DFT results

DFT-r2SCAN gives a (100)-oriented tetragonal CoFe3 surface (#123) an adsorption energy of whole N2 in r2SCAN of -0.98 eV.

DFT-r2SCAN gives trigonal Al4HfC4 (#164) an energy of the cheapest swap of two unlike atoms of 2.83 eV.

RPBE predicts that a (10-11)-oriented hexagonal Sn6Mn6Hf surface (#191) has a surface energy of 0.94 J/m2.

DFT-HSE06 predicts that monoclinic AlGa2AsTe3 (#8) has a calculated least direct gap of 0.75 eV.

DFT-r2SCAN gives trigonal Zr2LuN3 (#164) a volume of 12.4 Å³/atom.

the study of a defect in HSE06 (with r2SCAN's lattice and size correction) gives the point defect Al_i in sinoite (Si2ON2) a defect's donor level by HSE06, below the conduction-band bottom of 1.73 eV, a defect's acceptor level by HSE06, above the valence-band top of 4.86 eV and a defect's deepest level by HSE06, from the nearer band edge of 2.40 eV.

DFT-r2SCAN predicts that monoclinic V47BiN24 (#8) has a bulk modulus of 275 GPa.

a calculation of effective masses (r2SCAN on HSE06's structure, without spin-orbit coupling) predicts that orthorhombic Ga6La4O15 (#46) has a density-of-states mass of the electrons of 0.39 mₑ, a density-of-states mass of the holes of 12.49 mₑ, a mean hole mass of 12.52 mₑ, an electrons' least distance to the next band, among the states near their edge of 1.16 eV, an electron mass in the lightest direction of 0.38 mₑ and an electron mass in the heaviest direction of 0.43 mₑ.

r2SCAN+D4 predicts that tetragonal TaTiSe (#129) has a density of 9.11 g/cm³, an energy above competing phases of 13 meV/atom and a states at Fermi level of 0.55 per eV per atom.

DFT-r2SCAN gives a (010)-oriented MnP-type PdSi surface (slab: large) an adsorption energy of O by r2SCAN of -1.10 eV.

DFT-r2SCAN predicts that orthorhombic Cu2GeSe2S (#44) has a density of 5.27 g/cm³, an energy above competing phases of 33 meV/atom, a cohesive energy of 3.59 eV/atom and a states at Fermi level of 0.15 per eV per atom.

derived from HSE06, and from the study of doping limits (r2SCAN, against HSE06's band edges) gives tetragonal Zn5TeSe4 (#119) a span between the two doping limits of 2.57 eV.